DFT results

[PBE+D3] lithium borocarbide [#194]: calculated largest energy gap near the Fermi level = 0.873 eV, calculated HOMO-LUMO energy gap ΔEHL = 0.873 eV
[r²SCAN] C40 VSi2 [P6222], Ge substituting for Si, 5.56% Ge: lattice parameter along the a axis = 4.546 angstrom, cell length c = 6.340 angstrom, ⟨d⟩ from the doped site to its 10 NNs = 2.592 angstrom, relative change in volume per atom = 0.824 %
[PBEsol] manganese(II) chromite [#216], V_{O} (q = 0) center (site 2 of 2), cell size N_atoms = 28: average outward relaxation of the first-neighbor shell around the defect = -0.097 angstrom, greatest distance moved by any host atom = 0.283 angstrom
[LDA] MgYTl [#189], (10-10) face, film thickness 19.6 Å (remark: doubtful: it includes the strain energy of another functional's geometry): surface energy per unit area = 1.44 J m⁻²
[r²SCAN] platinum: near-Fermi-level density of states (DOS, window half-width ≈ 0.4 eV) = 1.463 states/eV per atom, Drude plasma energy ħω_p averaged over directions = 8.816 eV, bulk resistivity × MFP, directional mean = 3.608 10⁻¹⁶ Ω m²; vs measured: plasma energy 5.1 eV
[r2SCAN+rVV10] Al2NP [#156], (11-20) face, film thickness 5.2 Å: conduction band minimum below the vacuum level = 3.75 eV
[rev-vdW-DF2] VNbSe2S2 [#156], Br_{Se} center (next to 3 Nb), 1 out of 8 (remark: doubtful): net spin magnetization integrated over the cell = 2.579 μB
[SCAN] BaSrTiPbO6 [#8] (remark: doubtful: it includes the strain energy of another functional's geometry): formation energy = -2.68 eV/atom
[r2SCAN+rVV10] Mo4S3Te5 [Cm], As substituting for S (site 3 of 3), 16.7% As: lattice parameter along the a axis = 27.78 angstrom, cell length b = 3.417 angstrom, cell length c = 5.905 angstrom, ⟨d⟩ from the doped site to its 3 NNs = 2.538 angstrom, relative change in volume per atom = -0.599 %
[PBE] HfZrTi2O8 [#25], In_{Ti} center (site 1 of 2), 1 out of 4: substitution energy E_sub = 6.63 eV
[PBEsol] wurtzite gallium monoarsenide, (10-10) face, film thickness 3.5 Å: average nearest-neighbor distance = 2.425 angstrom, z_max − z_min of the slab's atomic positions = 1.837 angstrom, closest atom–atom distance = 2.425 angstrom
[LDA] TiSnSSe3 [#6]: near-Fermi-level density of states (DOS, window half-width ≈ 0.2 eV) = 0.282 states/eV per atom
[MACE-MPA-0 (machine-learned potential)] antifluorite sodium monoxide, (111) face, film thickness 16.0 Å: surface energy per unit area = 0.30 J m⁻²
[PBE] MoReS2Te2 [#44] (remark: doubtful: it includes the strain energy of another functional's geometry): formation energy = -0.48 eV/atom
[r2SCAN+D3(BJ)] ZrSn2S3Se3 [#8], 2D sheet, 1L (remark: doubtful): conduction band minimum below the vacuum level = 5.49 eV
[optB86b-vdW] Nb [Im-3m], (001) surface, 21.5 Å film: calculated E_gap = 0.00 eV; vs measured: bulk Nb (Im-3m): band gap 0 eV (a metal, no gap)
[RPBE] SrCo2As2 [#139], (101) face, film thickness 11.3 Å: WF = 4.11 eV
[WC] K4I2BrCl [I4/mmm] (remark: doubtful: it includes the strain energy of another functional's geometry): E_mix (ref. K4Br3Cl and K4I3Cl, both Im-3m) = 9.909 meV per atom
[PW91] W2Si3Ge [#38], (010) face, film thickness 6.9 Å (remark: doubtful): near-Fermi-level density of states (DOS, window half-width ≈ 0.2 eV) = 0.633 states/eV per atom
[PBEsol] CdMg3SeTeS2 [#25]: electron band mass = 0.20 m_0
[HSE06] Al2AsSb [#160], (11-20) face, film thickness 10.5 Å: VBM depth below vacuum = 5.39 eV
[RPBE] Ta2NbN3 [P-62m]: near-Fermi-level density of states (DOS, window half-width ≈ 0.2 eV) = 0.042 states/eV per atom
[r²SCAN] cubic K2SiF6 [Fm-3m], neutral F vacancy, 36-atom cell: net spin magnetization integrated over the cell = 1 μB, largest single-site spin moment (m_max) = 0.093 μB
[HSE06] SnPbSTe [#8], (010) face, film thickness 4.4 Å: calculated smallest direct gap = 1.957 eV
[LDA] Co7Al9 [#221], Al_{Co} (q = 0) center (site 2 of 3), 32-site supercell, μ_Co at the Co-rich limit (remark: doubtful: it includes the strain energy of another functional's geometry): energy of formation = 1.98 eV
[PBEsol] MgCdS2 [P3m1], (11-20) surface, 6.2 Å film: surface energy per unit area = 0.58 J m⁻²
[PBE] NaCl-type indium monophosphide, (001) face, film thickness 13.6 Å: near-Fermi-level density of states (DOS, window half-width ≈ 0.2 eV) = 0.572 states/eV per atom
[r²SCAN] fluorite-type nickel disilicide, V_{Ni} (q = 0) center, cell size N_atoms = 24: average outward relaxation of the first-neighbor shell around the defect = -0.077 angstrom, greatest distance moved by any host atom = 0.150 angstrom
[revTPSS] cubic niobium-three-tin (remark: doubtful: the average over energy may be far from the value at the Fermi level itself, and can even change the other way): near-Fermi-level density of states (DOS, window half-width ≈ 0.4 eV) = 1.156 states/eV per atom
[LDA] Ga2PAs [#160], (11-20) face, film thickness 7.8 Å: average nearest-neighbor distance = 2.347 angstrom, z_max − z_min of the slab's atomic positions = 6.503 angstrom, closest atom–atom distance = 2.299 angstrom
[PBEsol] Ga3Te2Se, Sb substituting for Te (site 4 of 4) in a sheet, 1 in 12: calculated largest energy gap near the Fermi level = 1.422 eV, calculated HOMO-LUMO energy gap ΔEHL = 0.000 eV
[PBE] La4InSnGe4 [P4/m], neutral Ge vacancy, 30-atom cell: average outward relaxation of the first-neighbor shell around the defect = -0.025 angstrom, greatest distance moved by any host atom = 0.064 angstrom